r²SCAN run on ZnPbSSe (P3m1) finished: enthalpy of formation = -0.7 eV atom⁻¹
GGA-PBEsol run on Cd2ZnPd3Mg3Ba3 (Cm) finished: enthalpy of formation = -0.4 eV atom⁻¹
HSE run on Ga4CdMgO8 (F-43m) (remark: doubtful: it includes the strain energy of another functional's geometry) finished: enthalpy of formation = -2.0 eV atom⁻¹
DFT-LDA run on MgHg2S3 (Cc) (remark: doubtful: it includes the strain energy of another functional's geometry) finished: enthalpy of formation = -0.8 eV atom⁻¹
optB88-vdW run on AuNiMoTi (P4mm) finished: enthalpy of formation = -0.2 eV atom⁻¹
GGA-PBEsol run on IrLiS2 (P-3m1) finished: enthalpy of formation = -0.8 eV atom⁻¹
r²SCAN run on Bi2InTl3Ba4As2 (Cm) finished: enthalpy of formation = -0.8 eV atom⁻¹
GGA-PBEsol run on ZnMgSi2Sb4 (I-4) finished: enthalpy of formation = 0.0 eV atom⁻¹
PBEsol+D3(BJ) run on GeBiTe3 (R-3) finished: enthalpy of formation = -0.1 eV atom⁻¹
GGA-PBEsol run on Sc3RhS6 (R-3) finished: enthalpy of formation = -1.6 eV atom⁻¹
GGA-PBEsol run on CsAgH3 (I4/mmm) finished: enthalpy of formation = 0.0 eV atom⁻¹
r²SCAN run on Al2GaInP2Sb2 (P2) finished: enthalpy of formation = -0.3 eV atom⁻¹
SevenNet-0 (machine-learned potential) run on sodium dititanate (C2/m) finished: enthalpy of formation = -2.7 eV atom⁻¹; vs lab value: Na2Ti2O5 (orthorhombic): formation enthalpy = -2539.7 kJ/mol (298.15 K)
optB86b-vdW run on ordered TiTe0.75Se0.25 (C2) (remark: doubtful: it includes the strain energy of another functional's geometry) finished: enthalpy of formation = -0.8 eV atom⁻¹
PET-OMat-S (machine-learned potential) run on Li2NaI3Br6 (C2/m) finished: enthalpy of formation = -1.0 eV atom⁻¹
PET-OMat-S (machine-learned potential) run on YWN3 (Pm) finished: enthalpy of formation = -1.0 eV atom⁻¹
SevenNet-0 (machine-learned potential) run on wurtzite CdO (P63mc), started as Cmc21 finished: enthalpy of formation = -1.0 eV atom⁻¹; vs lab value: CdO (Fm-3m): formation enthalpy = -62.35 kcal/mol (298 K)
r²SCAN run on CuPd2Ca2 (Immm) finished: enthalpy of formation = -0.6 eV atom⁻¹
r²SCAN run on ordered Zr0.5Ti0.5N (Pmmn) finished: enthalpy of formation = -1.9 eV atom⁻¹
SevenNet-l3i5 (machine-learned potential) run on Pb2BaO3 (Imma) finished: enthalpy of formation = -1.6 eV atom⁻¹
PET-OMat-S (machine-learned potential) run on CoRh3 (Pm-3m) finished: enthalpy of formation = 0.0 eV atom⁻¹
SOGGA run on CdZnMgSe3 (P1) finished: enthalpy of formation = -0.7 eV atom⁻¹
r2SCAN+rVV10 run on ZnSrAsI (R-3m) (remark: doubtful: it includes the strain energy of another functional's geometry) finished: enthalpy of formation = -1.3 eV atom⁻¹
GGA-PBEsol run on Pt3Mo5 (Cmmm) finished: enthalpy of formation = -0.2 eV atom⁻¹